Calculated properties

The reaction GeCl3* + H* → GeCl2* + HCl(g) (elimination from an adsorbed fragment; the group's Cl leaves with the other site's H) at two bonded surface atoms (Ge-GeCl3 and Ge-H) on otherwise H-passivated Ge(110) surface (A = 1.36 nm² per surface cell) was studied in r2SCAN+rVV10 (remark: not checked against measurements), where its energy barrier equals 1.90 eV, its reverse barrier height with respect to the products in their adsorbed state equals 0.02 eV and its overall reaction barrier, maximum energy rise from any state to a subsequent state, including product desorption equals 2.16 eV. the oxygen vacancy complexed with NH in the vicinity of the SiO2/InGaZnO4 interface (both amorphous, model 2) (0.5 Å into the a-InGaZnO4 from interface 1) was studied in HISS (remark: one site in one model; includes a wider rearrangement of the stack; a lower structure may be missing; the passivant doesn't stay bonded at the defect; an unsure charge correction; not checked against measurements), where its energy cost of removing the bound NH as a free radical when εF lies at the valence band maximum (VBM) of amorphous InGaZnO4 equals 8.86 eV. A substrate-free layer, 0.19 nm thick, parallel to the (100) plane of AlMo3 (space group Pm-3n) (1-atomic-layer film, top and bottom Al/Mo-terminated, 300 K, current along whichever in-plane ⟨100⟩ axis conducts less) was studied in RPBE on rescaled r2SCAN geometries (remark: not checked against measurements; functionals differ widely on its moments), where its Sharvin conductance per width GSh/W at a Fermi-level offset of +0.1 eV equals 2.49 G₀/nm and its Sharvin conductance per width GSh/W at a Fermi-level offset of +0.2 eV equals 3.71 G₀/nm. Within HSE06 on r2SCAN geometries, an O atom (neighbours Ga at 1.88 Å (which has 4 O), Ga at 1.88 Å (4 O), Ga at 2.03 Å (5 O); 3.34 Å from the defect) at an O vacancy (charge 0; the missing O was bonded to 2 Ga and 2 Zn; nearest metals Zn at 2.1 Å, Ga at 2.2 Å, Ga at 2.2 Å, Zn at 2.3 Å and Ga at 3.5 Å) in non-crystalline Ga-Zn oxide of metal composition Ga:Zn = 2:1 (remark: such values missed their lab check; a learned potential made the glass) is found to have a C_Q(¹⁷O) of 5.78 MHz and a ηQ of 0.11. the reaction Si3H8* → SiH3SiH2* + SiH3* on Co/Si-terminated CoSi(100) precovered with 3.2 Me-amd per nm² (1.56 nm² cell, Me-amd: N,N'-dimethylacetamidinate) was studied in r2SCAN+rVV10//rev-vdW-DF2 (remark: the same calculation in rev-vdW-DF2 missed its lab check on clean surfaces' barriers; the layer has a lower arrangement that the search missed; the barrier may be far too high, as the path may not begin at the reactant's lowest pose; the barrier may be too low, as DFT didn't follow the whole path; the slab's lower magnetic state isn't used), where its reverse Ea relative to isolated adsorbed products equals 2.25 eV and its apparent activation energy relative to the gas-phase reactant equals 0.32 eV. Within r2SCAN meta-GGA, boron arsenide (space group F-43m) (fully relaxed (110)[1-10] shear deformation) is found to have a true shear stress at a shear strain of 42% of 25.6 GPa, a true shear stress at a shear strain of 45.5% of 25.5 GPa and a true shear stress at a shear strain of 49% of 24.7 GPa. Randomly placed F atoms on Al sites in Al (space group Fm-3m) (2.9 per 100 lattice sites) was studied in DFT (PBEsol) (remark: many defects may have changed form on relaxing), where its typical F–F nearest-neighbor distance equals 4.55 angstrom, its typical dNN(F→Al) equals 1.96 angstrom and its typical Al–Al nearest-neighbor distance equals 2.80 angstrom. Within PBEsol on rescaled r2SCAN geometries, the Mn_Ru + O_i defect complex in ruthenium (space group P63/mmc) (supercell size: 96 sites) (remark: not checked against measurements; the functionals find different magnetic states; only an order of magnitude, with no vibrational entropy) is found to have a log₁₀ Keq for the pairing reaction X + Y ⇌ XY at 100 °C (dilute limit, concentrations normalized per host atom) of 14.6 and a log₁₀ Keq for the pairing reaction X + Y ⇌ XY at 400 °C (dilute limit, concentrations normalized per host atom) of 8.1.